Calculations on CuAu2AsSe4 (I-42m) with MACE-MPA-0 (machine-learned potential) yield an incompressibility of 51 GPa. Calculations on WTiRuNi (Pmmm) with DFT (PBEsol) yield an incompressibility of 248 GPa. With PET-OMat-S (machine-learned potential), we obtain for CoIn4 (Pm-3m) an incompressibility of 52 GPa. With SevenNet-l3i5 (machine-learned potential), we obtain for SrZrAs2O8 (C2/m) an incompressibility of 53 GPa. With DFT (LDA), we obtain for ordered Zn0.5Hg0.5S (P3m1) an incompressibility of 72 GPa. Calculations on Rb2NaInI4 (P2/m) with PET-OMat-S (machine-learned potential) yield an incompressibility of 11 GPa. With DFT (PBEsol), we obtain for LiTeF6 (Fm-3m) an incompressibility of 29 GPa. With PET-OMAD-S (machine-learned potential), we obtain for B4PAs2Sb (Pmm2) an incompressibility of 133 GPa. With DFT (PBEsol), we obtain for PdAl2 (Fm-3m) an incompressibility of 120 GPa. Calculations on A15 Mo3Ge with DFT (r2SCAN) yield an incompressibility of 253 GPa. Calculations on Y3TiB8 (P6/mmm) with PET-OMAD-S (machine-learned potential) yield an incompressibility of 175 GPa. Calculations on Ti8Mo2NiPt (I4/mmm) with EAM (force field) (remark: doubtful: the cell is unstable against strain in DFT) yield an incompressibility of 139 GPa.